At the r2SCAN on r2SCAN+rVV10 geometries level, a slab model of the monoclinic HfO₂ (110) surface (P21/c, free-standing, 8 cation layers) (with 4 H2O taken up on each face per 38 Å² cell) (remark: not checked against measurements; some molecules are loosely bound and turn easily; sensitive to the arrangement of H) shows an unsigned vacuum potential jump ΔV_vac between opposite faces of 0.01 eV.
At the PBEsol on r2SCAN+rVV10 geometries level, a freestanding (110)-oriented Hf₀.₅Zr₀.₅O₂ thin film 8 cation layers thick, cut from the ferroelectric orthorhombic Pca2_1 phase (polar axis c, Hf and Zr in alternate planes, with 1 HCl taken up on each face per 37 Å² cell) (remark: not checked against measurements; sensitive to the arrangement of H) shows an unsigned vacuum potential jump ΔV_vac between opposite faces of 0.00 eV.
According to r2SCAN+rVV10, an isolated slab of 8 cation layers cleaved from bulk α-Al₂O₃ (corundum, R3̄c) along the (0001) plane (indexed on a 4.8 × 4.8 × 13.0 Å cell, with 3 H2O taken up on each face per 20 Å² cell) (remark: not checked against measurements; sensitive to the arrangement of H) has an unsigned vacuum potential jump ΔV_vac between opposite faces of 0.01 eV and an ionization potential change ΔI compared with the bare slab (bulk valence band top to vacuum level, both faces averaged) of -1.06 eV.
According to r2SCAN on r2SCAN+rVV10 geometries, a free-standing (110) film of 6 cation layers cut from tetragonal (P42/nmc) ZrO2 (indexed on a 3.6 × 3.6 × 5.2 Å cell, with 1 H2O taken up on each face per 26 Å² cell) (remark: not checked against measurements; it may have no barrier to the lower form; sensitive to the arrangement of H; only metastable) has an unsigned vacuum potential jump ΔV_vac between opposite faces of 0.09 eV.
At the r2SCAN on r2SCAN+rVV10 geometries level, a free-standing (101) film of 4 cation layers cut from anatase (I41/amd) TiO2 (2×1 cell, with 4 HF taken up on each face per 39 Å² cell) (remark: not checked against measurements; some molecules are loosely bound and turn easily; sensitive to the arrangement of H) shows an unsigned vacuum potential jump ΔV_vac between opposite faces of 0.47 eV.
At the PBEsol on r2SCAN+rVV10 geometries level, a free-standing (-201) film of 6 cation layers cut from β (C2/m) Ga2O3 (indexed on a 12.2 × 3.0 × 5.8 Å cell, 2×1 cell, with 2 × (O replaced by NH) on each face per 45 Å² cell) (remark: not checked against measurements; sensitive to the arrangement of H) shows an unsigned vacuum potential jump ΔV_vac between opposite faces of 0.01 eV.
According to LDA on r2SCAN+rVV10 geometries, a substrate-free cubic CeO₂ film (Fm-3m fluorite phase, (100) orientation, 6 cation layers) (with 4 H2O taken up on each face per 29 Å² cell) (remark: not checked against measurements; some molecules are loosely bound and turn easily; sensitive to the arrangement of H) has an unsigned vacuum potential jump ΔV_vac between opposite faces of 0.00 eV.